- a-InGaZnO4 (low density, 5.24 g/cc), Zn atom (bonded to 4 O; to 3 O without the defect; 2.45 Å from the defect) at interstitial H (charge -1; as a hydroxyl; nearest metals Zn at 2.5 Å, In at 2.5 Å, In at 2.6 Å, Zn at 2.6 Å and In at 3.6 Å): HSE06 on r²SCAN geometries (remark: such values missed their lab check; a learned potential made the glass; metals trap two of the electrons, and in HSE06 such forms are almost never as stable as charge +1; includes a lasting rearrangement of the glass) quadrupole coupling C_Q of ⁶⁷Zn -12.9 MHz